DFT results

Calculations on SnGe [#187] (under uniaxial strain of -1% in the [0001] direction) with PET-OMat-S (machine-learned potential) yield a volume of 29.9 Å³/atom.

With DFT-r2SCAN, we obtain for MgCdZn2S4 [I-42m] (-1.5% uniaxial strain along [110]) a mean strain normal to the load axis of 0.456 %.

With TASK, we obtain for B2NP [Pmn21] a conduction-band effective mass of 0.57 m0.

With DFT-PBEsol, we obtain for SrRhGe3 [I4mm] a volume of 19.7 Å³/atom.

Calculations on NbRuIrCo [#47] (6 GPa) with DFT-PBEsol (remark: without LO-TO splitting) yield an ω$_{max}$(Γ) of 224 1/cm.

With DFT-PBEsol, we obtain for GaAl$_3$N$_4$ [#12] (under biaxial strain of -0.5% in the (001) plane) a volume of 8.5 Å³/atom.

Calculations on Sc$_4$TiO$_8$ [#12] (under biaxial strain of +1.5% in the (010) plane) with DFT-PBEsol yield a volume of 12.3 Å³/atom.

Calculations on Mg$_4$ZnSe$_5$ [#119] with SevenNet-l3i5 (machine-learned potential) yield an elastic stiffness coefficient c$_{44}$ of 25.14 GPa, a Hill-averaged Poisson ratio of 0.325, a longitudinal wave speed c$_L$ in a polycrystal of 4.459 km/s, a transverse sound velocity v$_t$ of the polycrystalline aggregate of 2.269 km/s and a θ$_D$ from elastic constants of 254.4 K.

Calculations on Mg5STe4 [Imm2] with DFT-HSE06 yield a calculated E$_{gap}$ of 2.83 eV.

With BEEF-vdW, we obtain for Mg$_5$Y [#123] a DOS within ~0.2 eV of E$_F$ of 0.607 states/eV per atom.

Calculations on Te$_2$Se [#160] (1 GPa) with rev-vdW-DF2 yield a lowest zone-center optical phonon frequency (negative if imaginary) of 92.46 1/cm, a direction-averaged lattice contribution to the thermal conductivity at 300 K of 3.108 W/(m K), a 300 K lattice thermal conductivity (LTC) transverse to the c axis of 3.964 W/(m K), a lattice thermal conductivity parallel to c (300 K) of 1.395 W/(m K) and an isotopically pure lattice thermal conductivity κ$_{pure}$ at 300 K, averaged over x, y and z of 3.146 W/(m K).

Calculations on NaCaLaBr$_6$ [#143] (under biaxial strain of -0.75% in the (11$\bar{2}$0) plane) with SCAN0 yield a calculated minimum vertical band gap of 6.044 eV.

With PET-OMat-S (machine-learned potential), we obtain for NbW$_4$Mo [#156] a heat of formation of -0.04 eV/atom.

Calculations on TiOsTl$_2$ [#216] with DFT-r2SCAN yield a volume of 19.1 Å³/atom.

With DFT-r2SCAN, we obtain for Ba$_2$AuO$_2$Br [#166] a volume of 27.1 Å³/atom.

With DFT-PBEsol, we obtain for IrAgTl₂Cl₆ [P3̄m1] a m$_h$* (harmonic average over directions) of 1.699 m0, a VRH shear modulus G of 4.98 GPa, a Young's modulus (Voigt–Reuss–Hill average) of 13.35 GPa, an elastic stiffness coefficient c$_{11}$ of 27.61 GPa and an elastic stiffness coefficient c$_{12}$ of 10.74 GPa.